Relaxed structures from a DFT study of a C dangling bond (backed by three C) near the interface of SiO2 on diamond(111)

They can include metastable forms and reference structures, such as a clean host or a free molecule. Learned potentials proposed many of the starting structures, and made any amorphous part.

A periodic cell (C200H3O66Si24, charge +1), relaxed in HSE06:
293
Lattice="10.0686 0 0 1.2586 10.8996 0 0.5318 0.5294 20.6019" pbc="T T T"
C 0.137 0.128 0.712
C 2.665 0.126 0.729
C 5.168 0.109 0.68
C 7.687 0.122 0.704
C 1.39 2.316 0.726
C 3.91 2.311 0.694
C 6.427 2.303 0.699
C 8.962 2.307 0.746
C 2.638 4.502 0.743
C 5.165 4.496 0.712
C 7.694 4.477 0.709
C 1.375 6.658 0.699
C 3.897 6.686 0.742
C 6.42 6.676 0.725
C 7.674 8.834 0.722
C 10.197 8.837 0.692
C 2.659 8.854 0.702
C 10.201 4.483 0.771
C 8.93 6.642 0.751
C 5.165 8.844 0.755
C 2.654 1.581 1.229
C 5.167 1.574 1.186
C 7.688 1.574 1.23
C 10.209 1.579 1.237
C 3.909 3.766 1.228
C 6.423 3.76 1.217
C 2.639 5.949 1.229
C 7.674 5.93 1.229
C 1.393 8.119 1.202
C 3.909 8.13 1.247
C 6.418 8.121 1.246
C 8.936 8.112 1.231
C 2.654 10.301 1.246
C 5.173 10.294 1.233
C 7.684 10.294 1.234
C 10.202 10.294 1.205
C 1.384 3.765 1.264
C 8.951 3.76 1.261
C 5.162 5.946 1.254
C 10.198 5.928 1.259
C 5.167 1.577 2.748
C 2.654 1.582 2.769
C 7.683 1.575 2.765
C 10.207 1.577 2.772
C 1.393 3.758 2.788
C 3.91 3.76 2.768
C 6.423 3.758 2.762
C 8.94 3.757 2.784
C 2.643 5.945 2.77
C 5.164 5.941 2.78
C 7.677 5.933 2.77
C 10.203 5.941 2.783
C 1.392 8.12 2.756
C 3.903 8.124 2.778
C 6.426 8.118 2.777
C 8.942 8.119 2.768
C 2.652 10.3 2.775
C 5.173 10.304 2.771
C 7.684 10.298 2.768
C 10.202 10.294 2.755
C 8.943 0.849 3.274
C 1.394 0.854 3.284
C 3.912 0.855 3.278
C 6.424 0.852 3.274
C 2.653 3.033 3.288
C 5.166 3.03 3.272
C 7.681 3.029 3.28
C 10.202 3.03 3.29
C 1.392 5.214 3.292
C 3.904 5.214 3.282
C 6.421 5.21 3.282
C 8.94 5.212 3.285
C 2.646 7.395 3.283
C 5.165 7.395 3.288
C 7.682 7.39 3.28
C 10.203 7.395 3.28
C 1.391 9.571 3.274
C 3.911 9.576 3.287
C 6.427 9.574 3.284
C 8.944 9.572 3.277
C 8.942 0.848 4.814
C 1.393 0.853 4.819
C 3.911 0.856 4.819
C 6.424 0.852 4.814
C 2.653 3.032 4.824
C 5.166 3.029 4.816
C 7.68 3.027 4.815
C 10.201 3.028 4.821
C 1.395 5.214 4.823
C 3.906 5.212 4.818
C 6.422 5.211 4.816
C 8.941 5.213 4.816
C 2.649 7.394 4.82
C 5.165 7.394 4.822
C 7.684 7.393 4.815
C 10.205 7.396 4.816
C 1.391 9.572 4.813
C 3.91 9.575 4.821
C 6.427 9.575 4.818
C 8.945 9.573 4.816
C 1.393 2.304 5.334
C 3.908 2.306 5.337
C 6.423 2.302 5.33
C 8.94 2.303 5.326
C 2.652 4.487 5.336
C 5.163 4.483 5.328
C 7.68 4.483 5.315
C 10.204 4.484 5.318
C 1.391 6.667 5.331
C 3.907 6.664 5.332
C 6.427 6.665 5.326
C 8.944 6.668 5.317
C 2.648 8.847 5.329
C 5.169 8.847 5.33
C 7.686 8.849 5.327
C 10.205 8.847 5.33
C 3.91 11.029 5.332
C 6.427 11.028 5.33
C 8.942 11.025 5.329
C 11.459 11.025 5.327
C 7.68 4.484 6.849
C 1.391 2.304 6.87
C 3.906 2.307 6.879
C 6.423 2.302 6.869
C 8.94 2.296 6.869
C 2.652 4.488 6.875
C 5.164 4.484 6.866
C 10.204 4.484 6.852
C 1.399 6.669 6.876
C 3.908 6.665 6.868
C 6.424 6.67 6.867
C 8.945 6.668 6.853
C 2.65 8.847 6.863
C 5.17 8.848 6.862
C 7.688 8.849 6.861
C 10.207 8.845 6.868
C 3.909 11.028 6.868
C 6.426 11.027 6.866
C 8.942 11.024 6.869
C 11.459 11.024 6.862
C 8.941 3.762 7.328
C 7.689 5.936 7.335
C 10.199 5.935 7.338
C 2.645 1.58 7.393
C 5.164 1.579 7.387
C 7.679 1.575 7.39
C 10.201 1.576 7.381
C 1.394 3.759 7.375
C 3.906 3.761 7.396
C 6.422 3.757 7.37
C 2.651 5.94 7.395
C 5.17 5.935 7.379
C 1.397 8.119 7.391
C 3.908 8.119 7.367
C 6.436 8.127 7.377
C 8.946 8.121 7.369
C 2.647 10.302 7.375
C 5.17 10.301 7.374
C 7.682 10.302 7.384
C 10.202 10.298 7.38
C 2.641 1.579 8.943
C 5.159 1.579 8.928
C 7.681 1.578 8.939
C 10.196 1.579 8.919
C 1.391 3.759 8.905
C 3.905 3.762 8.948
C 6.425 3.759 8.898
C 8.942 3.766 8.909
C 2.649 5.942 8.946
C 5.179 5.941 8.915
C 7.693 5.935 8.935
C 10.198 5.934 8.938
C 1.401 8.114 8.943
C 3.914 8.13 8.889
C 6.44 8.126 8.914
C 8.948 8.118 8.897
C 2.654 10.294 8.906
C 5.16 10.296 8.902
C 7.682 10.302 8.929
C 10.202 10.297 8.916
C 8.945 5.211 9.143
C 3.891 0.847 9.433
C 8.937 0.852 9.443
C 5.161 3.031 9.438
C 7.685 3.037 9.421
C 10.197 3.036 9.413
C 6.435 5.203 9.441
C 5.186 7.412 9.387
C 7.699 7.392 9.437
C 10.202 7.39 9.438
C 1.399 9.566 9.436
C 3.91 9.572 9.39
C 6.417 9.578 9.447
C 8.943 9.575 9.423
C 1.386 0.843 9.45
C 6.416 0.855 9.462
C 2.642 3.033 9.461
C 1.386 5.203 9.453
C 3.915 5.218 9.454
C 2.67 7.402 9.459
H 3.91 9.566 10.474
O 3.831 0.826 10.827
O 8.922 0.845 10.838
O 5.166 3.033 10.84
O 7.75 3.065 10.806
O 10.129 3.063 10.798
O 7.719 7.332 10.836
O 10.206 7.331 10.834
O 5.233 7.473 10.756
O 1.435 9.539 10.839
O 8.945 9.568 10.822
O 1.391 0.81 10.865
O 6.398 0.855 10.876
O 2.62 3.045 10.868
O 1.32 5.219 10.858
O 3.937 5.24 10.864
O 6.494 5.207 10.852
O 2.723 7.453 10.877
O 6.372 9.578 10.863
Si 1.322 3.739 11.524
Si 6.463 3.715 11.497
Si 4.037 6.73 11.49
Si 8.968 8.113 11.498
Si 11.422 10.995 11.527
Si 6.355 11.051 11.544
O 4.473 6.813 13.01
O 6.555 3.587 13.069
O 1.069 3.665 13.084
O 9.029 8.251 13.072
O 11.326 10.919 13.112
O 6.196 11.098 13.139
O 7.175 6.804 14.08
Si 5.557 6.565 14.193
Si 5.854 3.619 14.532
Si 8.485 7.713 14.492
O 4.778 2.412 14.639
Si 4.889 0.783 14.671
Si 0.829 3.335 14.65
O 5.174 5.067 14.659
Si 11.485 11.148 14.71
O 0.737 1.746 14.901
O 9.508 3.923 15.231
O 9.747 6.949 15.186
O 6.331 0.545 15.319
O 2.109 4.033 15.34
O 5.133 7.619 15.302
O 2.535 10.148 15.299
O 8.182 8.949 15.498
O 10.1 10.851 15.493
O 4.996 10.965 15.565
O 6.983 3.603 15.666
Si 8.619 10.434 16.012
Si 8.342 4.125 16.34
Si 3.747 10.272 16.361
O 3.212 6.261 16.505
Si 2.37 4.895 16.678
Si 9.85 6.469 16.741
Si 4.409 7.327 16.697
O 8.42 5.675 16.873
O 3.971 8.829 17.072
O 10.968 5.372 17.15
O 8.431 10.604 17.617
O 8.452 3.264 17.694
O 3.087 3.853 17.689
O 5.503 6.673 17.697
O 10.26 7.751 17.671
O 3.286 11.137 17.655
Si 10.626 7.858 19.245
Si 8.258 10.771 19.208
Si 3.21 10.894 19.241
Si 8.285 3.495 19.263
Si 3.172 3.621 19.267
Si 5.663 6.538 19.276
O 3.242 0.649 19.934
O 5.689 0.576 19.862
O 8.228 0.648 19.9
O 0.668 0.67 19.917
O 6.967 2.824 19.897
O 1.897 2.888 19.92
O 4.442 2.858 19.887
O 5.69 5.049 19.897
O 8.277 4.99 19.896
O 1.863 7.14 19.881
O 6.937 7.259 19.923
O 8.178 9.329 19.921
O 10.711 9.346 19.871
O 3.24 9.402 19.888
O 9.559 2.848 19.965
O 3.124 5.07 19.953
O 9.431 7.1 19.972
O 4.417 7.277 19.954
H 10.733 5.009 20.29
H 5.696 9.371 20.272

A periodic cell (C200H3O66Si24, net moment 1 μB), relaxed in HSE06:
293
Lattice="10.0686 0 0 1.2586 10.8996 0 0.5318 0.5294 20.6019" pbc="T T T"
C 0.136 0.128 0.712
C 2.664 0.126 0.73
C 5.168 0.11 0.68
C 7.687 0.122 0.704
C 1.39 2.316 0.727
C 3.91 2.312 0.695
C 6.427 2.303 0.7
C 8.961 2.307 0.747
C 2.638 4.502 0.744
C 5.164 4.496 0.713
C 7.694 4.477 0.711
C 1.374 6.658 0.7
C 3.896 6.686 0.743
C 6.42 6.676 0.727
C 7.674 8.833 0.723
C 10.196 8.836 0.692
C 2.659 8.854 0.702
C 10.2 4.483 0.772
C 8.93 6.642 0.752
C 5.165 8.845 0.754
C 2.654 1.581 1.229
C 5.167 1.574 1.186
C 7.688 1.574 1.23
C 10.208 1.579 1.237
C 3.909 3.766 1.229
C 6.423 3.76 1.218
C 2.638 5.949 1.23
C 7.674 5.93 1.231
C 1.392 8.118 1.202
C 3.908 8.13 1.247
C 6.418 8.121 1.247
C 8.936 8.111 1.232
C 2.654 10.301 1.246
C 5.173 10.294 1.233
C 7.684 10.294 1.233
C 10.202 10.294 1.204
C 1.384 3.765 1.265
C 8.95 3.761 1.262
C 5.162 5.946 1.255
C 10.197 5.928 1.261
C 5.167 1.577 2.749
C 2.653 1.582 2.77
C 7.683 1.575 2.766
C 10.206 1.578 2.773
C 1.393 3.758 2.789
C 3.909 3.76 2.769
C 6.423 3.758 2.764
C 8.939 3.758 2.786
C 2.642 5.945 2.772
C 5.164 5.941 2.781
C 7.677 5.932 2.772
C 10.202 5.941 2.785
C 1.391 8.119 2.757
C 3.903 8.124 2.777
C 6.427 8.118 2.777
C 8.942 8.118 2.77
C 2.652 10.3 2.775
C 5.173 10.304 2.771
C 7.684 10.298 2.768
C 10.201 10.294 2.755
C 8.943 0.848 3.275
C 1.394 0.854 3.285
C 3.912 0.856 3.279
C 6.424 0.852 3.275
C 2.652 3.033 3.289
C 5.166 3.03 3.273
C 7.681 3.029 3.283
C 10.201 3.03 3.293
C 1.391 5.214 3.295
C 3.904 5.214 3.283
C 6.421 5.21 3.285
C 8.94 5.212 3.291
C 2.647 7.396 3.283
C 5.164 7.395 3.288
C 7.683 7.39 3.283
C 10.202 7.394 3.282
C 1.39 9.571 3.274
C 3.91 9.576 3.286
C 6.427 9.574 3.285
C 8.944 9.571 3.277
C 8.942 0.849 4.813
C 1.393 0.853 4.82
C 3.911 0.856 4.819
C 6.424 0.853 4.815
C 2.652 3.033 4.826
C 5.166 3.03 4.817
C 7.68 3.029 4.818
C 10.201 3.029 4.824
C 1.393 5.214 4.826
C 3.906 5.212 4.819
C 6.423 5.21 4.819
C 8.941 5.213 4.821
C 2.648 7.394 4.818
C 5.165 7.394 4.82
C 7.685 7.392 4.818
C 10.204 7.395 4.819
C 1.391 9.572 4.813
C 3.91 9.576 4.82
C 6.427 9.575 4.818
C 8.945 9.573 4.816
C 1.392 2.305 5.335
C 3.908 2.307 5.338
C 6.423 2.303 5.331
C 8.94 2.3 5.328
C 2.651 4.487 5.338
C 5.163 4.484 5.33
C 7.681 4.484 5.327
C 10.202 4.485 5.33
C 1.394 6.668 5.333
C 3.906 6.665 5.331
C 6.424 6.667 5.328
C 8.944 6.666 5.328
C 2.648 8.847 5.327
C 5.169 8.848 5.329
C 7.686 8.848 5.327
C 10.204 8.846 5.33
C 3.909 11.029 5.332
C 6.427 11.028 5.33
C 8.941 11.025 5.329
C 11.459 11.025 5.326
C 1.39 2.305 6.871
C 3.906 2.307 6.88
C 6.423 2.303 6.87
C 8.939 2.299 6.864
C 2.651 4.488 6.876
C 5.164 4.484 6.867
C 7.682 4.485 6.858
C 10.202 4.486 6.861
C 1.396 6.668 6.87
C 3.908 6.664 6.867
C 6.426 6.669 6.862
C 8.945 6.665 6.861
C 2.65 8.847 6.862
C 5.17 8.848 6.861
C 7.688 8.848 6.862
C 10.206 8.844 6.868
C 3.908 11.029 6.868
C 6.426 11.028 6.867
C 8.941 11.024 6.87
C 11.459 11.024 6.862
C 2.644 1.581 7.393
C 5.164 1.579 7.387
C 7.68 1.574 7.388
C 10.2 1.575 7.379
C 1.391 3.76 7.377
C 3.906 3.762 7.396
C 6.424 3.759 7.372
C 8.941 3.753 7.357
C 2.65 5.941 7.392
C 5.17 5.936 7.377
C 7.679 5.941 7.365
C 10.209 5.941 7.369
C 1.398 8.117 7.388
C 3.907 8.119 7.365
C 6.434 8.126 7.374
C 8.946 8.118 7.37
C 2.647 10.301 7.373
C 5.17 10.301 7.373
C 7.682 10.301 7.383
C 10.202 10.297 7.379
C 2.64 1.58 8.942
C 5.16 1.58 8.928
C 7.68 1.577 8.938
C 10.196 1.578 8.919
C 1.387 3.761 8.907
C 3.905 3.763 8.948
C 6.427 3.76 8.9
C 8.941 3.764 8.893
C 2.649 5.942 8.944
C 5.178 5.941 8.914
C 7.692 5.935 8.915
C 10.199 5.934 8.916
C 1.4 8.113 8.941
C 3.914 8.13 8.887
C 6.439 8.126 8.913
C 8.947 8.114 8.898
C 2.655 10.294 8.905
C 5.159 10.297 8.902
C 7.682 10.3 8.929
C 10.201 10.295 8.915
C 8.944 5.209 9.284
C 1.385 0.843 9.446
C 3.89 0.849 9.431
C 8.936 0.85 9.438
C 5.164 3.033 9.438
C 7.696 3.036 9.416
C 10.186 3.035 9.409
C 1.38 5.214 9.446
C 3.914 5.219 9.449
C 6.44 5.214 9.435
C 5.185 7.412 9.382
C 7.693 7.382 9.431
C 10.207 7.379 9.432
C 1.4 9.564 9.432
C 3.91 9.572 9.387
C 6.416 9.576 9.443
C 8.943 9.57 9.422
C 6.418 0.853 9.458
C 2.639 3.036 9.46
C 2.67 7.403 9.454
H 3.91 9.565 10.471
O 3.83 0.827 10.828
O 8.919 0.841 10.837
O 5.168 3.032 10.843
O 7.75 3.056 10.807
O 10.13 3.053 10.8
O 7.712 7.336 10.838
O 10.213 7.332 10.833
O 5.231 7.477 10.755
O 1.437 9.538 10.838
O 8.945 9.567 10.824
O 1.393 0.806 10.864
O 6.399 0.853 10.876
O 2.618 3.045 10.87
O 1.324 5.224 10.858
O 3.936 5.239 10.863
O 6.489 5.212 10.853
O 2.725 7.456 10.877
O 6.368 9.578 10.863
Si 1.313 3.747 11.508
Si 6.472 3.722 11.481
Si 4.037 6.727 11.479
Si 8.969 8.102 11.482
Si 11.421 10.995 11.517
Si 6.356 11.051 11.535
O 4.473 6.813 13.006
O 6.556 3.589 13.063
O 1.074 3.667 13.08
O 9.031 8.253 13.064
O 11.327 10.919 13.108
O 6.195 11.099 13.137
O 7.179 6.801 14.084
Si 5.559 6.564 14.179
Si 5.859 3.62 14.518
Si 8.491 7.713 14.477
O 4.783 2.413 14.642
Si 0.831 3.336 14.636
Si 4.889 0.784 14.662
O 5.179 5.068 14.662
Si 11.483 11.151 14.7
O 0.735 1.748 14.903
O 9.514 3.924 15.233
O 9.751 6.95 15.184
O 6.326 0.541 15.323
O 2.109 4.029 15.341
O 5.138 7.615 15.297
O 2.531 10.15 15.3
O 8.189 8.945 15.495
O 10.099 10.854 15.492
O 4.994 10.969 15.562
O 6.986 3.602 15.662
Si 8.619 10.431 16.008
Si 8.343 4.125 16.335
Si 3.746 10.274 16.356
O 3.215 6.26 16.503
Si 2.371 4.894 16.674
Si 9.851 6.47 16.737
Si 4.413 7.326 16.689
O 8.423 5.675 16.871
O 10.972 5.376 17.149
O 3.973 8.828 17.064
O 8.433 10.601 17.616
O 8.45 3.267 17.694
O 3.087 3.855 17.69
O 5.503 6.676 17.697
O 10.26 7.751 17.671
O 3.288 11.135 17.655
Si 10.625 7.857 19.245
Si 8.259 10.77 19.207
Si 3.21 10.893 19.242
Si 8.285 3.497 19.263
Si 3.172 3.622 19.268
Si 5.662 6.539 19.278
O 3.242 0.649 19.933
O 5.69 0.576 19.859
O 8.228 0.648 19.898
O 0.668 0.671 19.915
O 6.967 2.824 19.896
O 1.896 2.889 19.919
O 4.441 2.859 19.886
O 5.689 5.05 19.896
O 8.276 4.991 19.895
O 1.862 7.139 19.88
O 6.936 7.259 19.923
O 8.178 9.328 19.92
O 10.71 9.345 19.869
O 3.24 9.402 19.886
O 9.558 2.849 19.964
O 3.123 5.071 19.953
O 9.43 7.1 19.972
O 4.416 7.277 19.953
H 10.733 5.009 20.29
H 5.697 9.371 20.272

A periodic cell (C200H3O66Si24, charge -1), relaxed in HSE06:
293
Lattice="10.0686 0 0 1.2586 10.8996 0 0.5318 0.5294 20.6019" pbc="T T T"
C 0.136 0.129 0.712
C 2.665 0.126 0.73
C 5.168 0.11 0.679
C 7.687 0.122 0.703
C 1.39 2.316 0.728
C 3.909 2.312 0.695
C 6.427 2.303 0.7
C 8.961 2.307 0.747
C 2.638 4.502 0.745
C 5.164 4.496 0.713
C 7.694 4.477 0.712
C 1.374 6.657 0.701
C 3.896 6.686 0.743
C 6.42 6.676 0.727
C 7.674 8.833 0.723
C 10.196 8.836 0.692
C 2.659 8.853 0.702
C 10.2 4.483 0.772
C 8.93 6.641 0.753
C 5.165 8.845 0.753
C 2.654 1.582 1.229
C 5.167 1.574 1.186
C 7.688 1.574 1.23
C 10.208 1.579 1.237
C 3.909 3.766 1.229
C 6.423 3.76 1.217
C 2.638 5.949 1.23
C 7.674 5.93 1.232
C 1.392 8.118 1.201
C 3.908 8.13 1.246
C 6.418 8.121 1.247
C 8.936 8.111 1.232
C 2.653 10.301 1.245
C 5.173 10.294 1.233
C 7.684 10.294 1.233
C 10.202 10.294 1.203
C 1.384 3.766 1.266
C 8.95 3.761 1.263
C 5.161 5.946 1.254
C 10.197 5.928 1.261
C 5.167 1.577 2.749
C 2.653 1.582 2.77
C 7.683 1.575 2.766
C 10.206 1.578 2.773
C 1.393 3.758 2.79
C 3.909 3.76 2.769
C 6.423 3.758 2.764
C 8.939 3.758 2.787
C 2.642 5.945 2.772
C 5.164 5.94 2.781
C 7.677 5.932 2.774
C 10.202 5.94 2.786
C 1.391 8.119 2.757
C 3.903 8.125 2.776
C 6.427 8.118 2.777
C 8.942 8.118 2.77
C 2.652 10.3 2.775
C 5.173 10.305 2.77
C 7.684 10.298 2.768
C 10.201 10.293 2.755
C 8.943 0.848 3.274
C 1.394 0.854 3.285
C 3.912 0.856 3.279
C 6.424 0.852 3.275
C 2.652 3.033 3.29
C 5.166 3.03 3.274
C 7.681 3.03 3.284
C 10.201 3.03 3.295
C 1.391 5.214 3.296
C 3.904 5.214 3.284
C 6.421 5.21 3.286
C 8.939 5.212 3.293
C 2.647 7.396 3.282
C 5.164 7.396 3.287
C 7.683 7.39 3.284
C 10.202 7.394 3.283
C 1.39 9.571 3.274
C 3.91 9.576 3.286
C 6.427 9.574 3.285
C 8.944 9.571 3.277
C 8.942 0.849 4.812
C 1.393 0.854 4.82
C 3.911 0.857 4.819
C 6.424 0.853 4.816
C 2.652 3.033 4.827
C 5.166 3.03 4.819
C 7.68 3.03 4.82
C 10.2 3.03 4.826
C 1.392 5.214 4.827
C 3.906 5.212 4.82
C 6.423 5.21 4.82
C 8.941 5.213 4.824
C 2.648 7.394 4.817
C 5.165 7.393 4.819
C 7.685 7.391 4.819
C 10.203 7.394 4.82
C 1.39 9.571 4.813
C 3.91 9.576 4.82
C 6.428 9.574 4.818
C 8.945 9.572 4.817
C 1.391 2.306 5.336
C 3.908 2.307 5.338
C 6.424 2.304 5.333
C 8.94 2.299 5.329
C 2.65 4.487 5.339
C 5.164 4.484 5.331
C 7.681 4.485 5.332
C 10.201 4.486 5.335
C 1.395 6.669 5.333
C 3.907 6.665 5.33
C 6.423 6.668 5.328
C 8.943 6.666 5.333
C 2.648 8.847 5.326
C 5.169 8.848 5.329
C 7.686 8.847 5.328
C 10.204 8.845 5.331
C 3.91 11.03 5.331
C 6.427 11.028 5.33
C 8.942 11.024 5.329
C 11.458 11.025 5.326
C 1.39 2.307 6.873
C 3.906 2.308 6.881
C 6.424 2.304 6.872
C 8.939 2.302 6.863
C 2.65 4.488 6.878
C 5.166 4.484 6.87
C 7.684 4.487 6.864
C 10.2 4.487 6.866
C 1.394 6.666 6.868
C 3.908 6.663 6.867
C 6.429 6.667 6.86
C 8.945 6.662 6.867
C 2.649 8.846 6.86
C 5.171 8.848 6.86
C 7.689 8.847 6.864
C 10.205 8.843 6.869
C 3.908 11.029 6.867
C 6.426 11.028 6.867
C 8.941 11.024 6.87
C 11.459 11.025 6.862
C 2.644 1.582 7.392
C 5.165 1.58 7.388
C 7.681 1.575 7.387
C 10.198 1.576 7.379
C 1.389 3.762 7.38
C 3.906 3.762 7.397
C 6.426 3.761 7.375
C 8.941 3.752 7.37
C 2.649 5.942 7.391
C 5.172 5.937 7.376
C 7.678 5.942 7.377
C 10.21 5.942 7.38
C 1.397 8.116 7.387
C 3.907 8.118 7.363
C 6.435 8.124 7.373
C 8.946 8.115 7.373
C 2.647 10.301 7.371
C 5.17 10.302 7.371
C 7.683 10.3 7.383
C 10.202 10.296 7.378
C 2.64 1.582 8.942
C 5.16 1.582 8.929
C 7.682 1.58 8.936
C 10.194 1.581 8.918
C 1.383 3.763 8.911
C 3.905 3.762 8.95
C 6.431 3.762 8.905
C 8.942 3.795 8.905
C 2.645 5.942 8.942
C 5.182 5.94 8.913
C 7.72 5.92 8.926
C 10.172 5.919 8.925
C 1.398 8.11 8.938
C 3.914 8.129 8.883
C 6.441 8.122 8.911
C 8.947 8.11 8.901
C 2.655 10.294 8.901
C 5.159 10.297 8.9
C 7.683 10.299 8.929
C 10.201 10.293 8.915
C 1.385 0.844 9.442
C 8.936 0.85 9.434
C 3.89 0.85 9.429
C 5.167 3.036 9.441
C 7.705 3.04 9.417
C 10.177 3.039 9.41
C 1.372 5.22 9.445
C 3.914 5.22 9.444
C 6.449 5.22 9.435
C 8.944 5.208 9.41
C 2.669 7.402 9.449
C 5.186 7.412 9.378
C 7.693 7.372 9.431
C 10.208 7.369 9.431
C 1.4 9.561 9.428
C 3.909 9.571 9.383
C 6.416 9.574 9.44
C 8.943 9.567 9.423
C 6.42 0.853 9.455
C 2.637 3.038 9.462
H 3.908 9.564 10.466
O 3.829 0.829 10.827
O 8.917 0.836 10.835
O 5.171 3.031 10.847
O 7.743 3.03 10.811
O 10.137 3.025 10.804
O 10.23 7.349 10.835
O 7.694 7.357 10.842
O 5.228 7.482 10.752
O 1.443 9.538 10.836
O 8.946 9.565 10.826
O 1.399 0.799 10.861
O 6.401 0.849 10.874
O 2.614 3.046 10.873
O 1.348 5.232 10.861
O 3.934 5.237 10.86
O 6.466 5.22 10.858
O 2.728 7.46 10.874
O 6.361 9.579 10.861
Si 6.486 3.733 11.467
Si 1.298 3.759 11.491
Si 4.037 6.723 11.466
Si 8.97 8.087 11.466
Si 11.422 10.995 11.504
Si 6.357 11.052 11.525
O 4.473 6.809 13.001
O 6.556 3.593 13.059
O 1.078 3.671 13.076
O 9.03 8.253 13.059
O 11.331 10.921 13.103
O 6.195 11.099 13.134
O 7.18 6.798 14.093
Si 5.559 6.56 14.167
Si 5.862 3.623 14.505
Si 8.495 7.712 14.462
O 4.786 2.414 14.648
Si 0.83 3.339 14.621
Si 4.889 0.786 14.652
O 5.18 5.069 14.67
Si 11.482 11.155 14.689
O 0.732 1.751 14.906
O 9.517 3.926 15.237
O 9.752 6.949 15.183
O 6.321 0.535 15.326
O 2.106 4.026 15.343
O 5.134 7.613 15.288
O 2.526 10.154 15.301
O 8.196 8.939 15.495
O 10.099 10.858 15.49
O 4.993 10.973 15.559
O 6.984 3.602 15.66
Si 8.62 10.427 16.001
Si 8.342 4.124 16.329
Si 3.746 10.276 16.349
O 3.214 6.26 16.506
Si 2.369 4.893 16.67
Si 9.849 6.469 16.733
Si 4.415 7.325 16.681
O 8.423 5.673 16.874
O 3.974 8.828 17.057
O 10.973 5.379 17.152
O 8.435 10.598 17.613
O 8.447 3.268 17.693
O 3.086 3.856 17.691
O 5.502 6.68 17.696
O 10.258 7.75 17.67
O 3.29 11.133 17.654
Si 10.624 7.855 19.245
Si 8.26 10.768 19.205
Si 3.211 10.893 19.241
Si 8.284 3.498 19.262
Si 3.171 3.623 19.269
Si 5.661 6.54 19.276
O 3.243 0.649 19.932
O 5.691 0.575 19.857
O 8.229 0.648 19.896
O 0.669 0.671 19.913
O 6.967 2.825 19.895
O 1.896 2.889 19.918
O 4.441 2.859 19.884
O 8.275 4.991 19.894
O 5.689 5.05 19.893
O 1.861 7.139 19.878
O 6.935 7.259 19.921
O 8.178 9.328 19.918
O 10.71 9.344 19.867
O 3.24 9.401 19.884
O 9.558 2.849 19.962
O 3.123 5.072 19.952
O 9.429 7.099 19.971
O 4.415 7.277 19.952
H 10.732 5.009 20.291
H 5.697 9.371 20.271
